Simulation summary

GeH(GeH3)(OH)-GeH3 as a germanium cluster model, Ge-Ge bond oxidized by H2O2(aq) with F⁻(aq), 3 additional explicit water molecules, 1 M preassociated etchant, single-step oxidation
functional: PBE0-D3(BJ)/SMD//B3LYP-D4
remark: this method missed its lab check; the change with temperature is unreliable; ωB97M-V's barriers for Ge and SiGe are far above those from measured etch rates
log10 of the Eyring rate per bond in s⁻¹ (80 °C, 1 mol/L of preassociated etchant): -8.1

H3O⁺-assisted Si–O bond scission by HF in the gallium silicate cluster Si(OH)3-OGa(OH)2(H2O) in water, 3 additional explicit water molecules, 1 M preassociated etchant, associative pathway
functional: ωB97M-V/C-PCM//B3LYP-D4
remark: this method missed its lab check; the change with temperature is unreliable; the metal has fewer neighbors than in many solids, so may react far more easily than its film; the metal may hold too few waters; forms with a further bridge, which can be much lower, were left out
log10 of the Eyring rate per bond in s⁻¹ (80 °C, 1 mol/L of preassociated etchant): 3.3

aqueous-phase reaction Si(CH2OH)(OH)2-OSiH3 + F⁻ breaking the Si-O bond (cluster model of a low-k film or silane monolayer), 3 additional explicit water molecules, 1 M etchant, associative mechanism
functional: LC-ωPBE-D3(BJ)/SMD//B3LYP-D4
remark: this method missed its lab check; the change with temperature is unreliable
log10 of the Eyring rate per bond in s⁻¹ (80 °C, 1 mol/L of etchant): 1.3

cleavage of the Si–O bond in Si(OH)3-OH by aqueous H3PO4, 4 additional explicit water molecules, 1 M etchant, associative mechanism
functional: ωB97M-V/C-PCM//B3LYP-D4
remark: this method missed its lab check; the change with temperature is unreliable
log10 of the Eyring rate per bond in s⁻¹ (80 °C, 1 mol/L of etchant): 1.2
log10 of the Eyring rate per bond in s⁻¹ (160 °C, 1 mol/L of etchant): 1.4

the aqueous cleavage of the Y-O bond of Y(OH)F(H2O)-OY(OH)2(H2O) (a cluster model of Y2O3) by HCl, 3 further explicit waters, etchant at 1 mol/L, its parts already together, a path on which the metal first binds the new group
functional: LC-ωPBE-D3(BJ)/SMD//B3LYP-D4
remark: this method missed its lab check; the metal has fewer neighbors than in many solids, so may react far more easily than its film; the metal may hold too few waters; ωB97M-V's barriers on metals are below measured ones; forms with a further bridge, which can be much lower, were left out
log10 of the Eyring rate per bond in s⁻¹ (25 °C, 1 mol/L of preassociated etchant): 4.8

Si–O bond cleavage in SiF3-OSn(OH)3 (tin silicate cluster model) by H3PO4 in aqueous solution, 3 additional explicit water molecules, 1 M etchant, associative mechanism
functional: ωB97M-V/C-PCM//B3LYP-D4
remark: this method missed its lab check; the change with temperature is unreliable; the metal has fewer neighbors than in many solids, so may react far more easily than its film; the metal may hold too few waters; forms with a further bridge, which can be much lower, were left out
log10 of the Eyring rate per bond in s⁻¹ (80 °C, 1 mol/L of etchant): 5.2
log10 of the Eyring rate per bond in s⁻¹ (160 °C, 1 mol/L of etchant): 6.6

the aqueous cleavage of the Si-N bond of Si(NH2)3-NH2 (a cluster model of silicon nitride) by F⁻, 6 further explicit waters, etchant at 1 mol/L, associative path
functional: r²SCAN-D4/SMD//B3LYP-D4
remark: this method missed its lab check; the change with temperature is unreliable; ωB97M-V's Si-N barriers are far below those from measured etch rates
log10 of the Eyring rate per bond in s⁻¹ (80 °C, 1 mol/L of etchant): 5.7

the aqueous cleavage of the Si-Si bond of SiH2F-SiH3 (a cluster model of silicon) by HF2⁻ with NH4⁺, 3 further explicit waters, etchant at 1 mol/L, its parts already together, associative path
functional: ωB97M-V/C-PCM//B3LYP-D4
remark: this method missed its lab check; the change with temperature is unreliable
log10 of the Eyring rate per bond in s⁻¹ (80 °C, 1 mol/L of preassociated etchant): 0.3